DFT results

At the DFT (PBEsol) level, Sr₂PdSe (R-3m) shows a hole effective mass (harmonic mean over directions) of 0.218 m_0, a VRH shear modulus G of 22.02 GPa, an isotropic Young's modulus in the Voigt–Reuss–Hill (VRH) scheme of 56.13 GPa, a C11 of 68.16 GPa and a C12 of 23.04 GPa. At the r2SCAN meta-GGA level, SrMg₂P₂O₈ (P-3) (remark: doubtful) shows a hole effective mass (harmonic mean over directions) of 4.843 m_0. According to WC, LiAlC (F-43m) has a hole effective mass (harmonic mean over directions) of 0.419 m_0, a VRH shear modulus G of 134.2 GPa, an isotropic Young's modulus in the Voigt–Reuss–Hill (VRH) scheme of 300.6 GPa, a C11 of 362.9 GPa and a C12 of 16.14 GPa. At the HSE06 hybrid DFT level, CuHg₂GaTe₂S₂ (C2) shows a hole effective mass (harmonic mean over directions) of 0.222 m_0 and an alloy formation enthalpy from the I-42m parent compounds CuHg₂GaTe₄ and CuHg₂GaS₄ of 23.94 meV per atom. According to r2SCAN-L, Ga₂SiS (I-42d) (remark: doubtful) has a hole effective mass (harmonic mean over directions) of 0.479 m_0. According to DFT-LDA, InSiCN (P3m1) has a hole effective mass (harmonic mean over directions) of 0.537 m_0. According to r2SCAN meta-GGA, CaZn4Se4Te (Imm2) has a hole effective mass (harmonic mean over directions) of 0.675 m_0. At the r2SCAN+D3(BJ) level, Si3GeS4Se4 (Imm2) (remark: doubtful) shows a hole effective mass (harmonic mean over directions) of 1.120 m_0. At the r2SCAN meta-GGA level, CaTi₂O₅ (C2) shows a hole effective mass (harmonic mean over directions) of 5.311 m_0. At the r2SCAN meta-GGA level, Mg2LaCdP3 (P63/mmc) shows a hole effective mass (harmonic mean over directions) of 0.280 m_0. At the DFT (PBEsol) level, RbNaTl2BrCl3 (Pm) (remark: doubtful) shows a hole effective mass (harmonic mean over directions) of 1.609 m_0. At the DFT (PBEsol) level, InSeO₃F (P2₁/m) shows a hole effective mass (harmonic mean over directions) of 1.335 m_0.